{"formula": "N on the O site near the interface of SiO2 on Si3N4", "case": "at a depth of 5.2 Å in amorphous SiO2 from interface 2, 2-fold coordinated by Si", "xc": "HSE06 hybrid DFT", "remark": "one site in one model; one charge is only metastable; this method missed its lab check", "thermodynamic charge-state transition energy (+1/0) measured from the valence band top of amorphous Si3N4 [eV]": -1.10, "depth of the (+1/0) defect level below the conduction band edge of amorphous Si3N4 [eV]": 5.54, "thermodynamic charge-state transition energy (+1/0) measured from the valence band top of amorphous SiO2 [eV]": 1.26, "depth of the (+1/0) defect level below the conduction band edge of amorphous SiO2 [eV]": 6.21}